Computed values

Crystal & Symmetry & System & Method & Work function [eV] \\
\hline
Ni5Pd4 & I4/mmm & (110) surface & r²SCAN & 4.82 \\